## Rb₂Ag₂PaSe₄ in C2/m
r2SCAN+rVV10 results
electron mass 6° off the c-axis: 3.1 mₑ
m_e*[010]: 3.6 mₑ
effective mass of electrons at an angle of 6° to the normal of the (100) plane: 21 mₑ

## Sc₂Mg₂AuCd₃ in P4̄m2
r2SCAN results
interband ε_2 at 3 eV: 18
interband ε_2 at 5 eV: 8.5

## Zn₇Ga₂ in P3̄1m
r2SCAN results
electric field gradient V_zz at Ga: -3.84 ×10²¹ V/m²
quadrupole asymmetry parameter for gallium: 0.00
Ga NQCC (absolute value): 15.9 MHz
highest Ga NQR frequency: 7.93 MHz

## Tl₂ScSbTe₄ in P2/m
r2SCAN+rVV10 results
electron DOS effective mass: 0.38 mₑ
effective density of states for electrons at T = 300 K: 5.9e+18 cm⁻³
splitting between the lowest and second-lowest conduction bands: 0.10 eV
m_h*: 0.27 mₑ
effective hole mass for density of states calculations: 0.27 mₑ
VB effective density of states at 300 K: 3.5e+18 cm⁻³

## MgIrNbO6 in P42nm
r2SCAN results
critical temperature for antiferromagnetic order: 80 K
molecular-field ordering temperature: 121 K
Weiss temperature θ_W: -106 K
magnon band width: 37 meV
spin-wave velocity along the fastest direction: 16 km/s
spin-wave velocity along the slowest direction: 7.5 km/s

## Y₃PtGa₅ in P6̄2m
r2SCAN results
volume per atom: 19.7 Å³ per atom

## CsUWO₆ in Imma
r2SCAN+U results
ΔE_hull: 0.0 meV/atom
calculated density: 6.86 g/cm^3

## Au8Zn3In2 in Cmmm
r2SCAN results
average Bader volume per Au atom: 22.1 Å3
average Bader volume per Zn atom: 11.5 Å3
average Bader volume per In atom: 18.9 Å3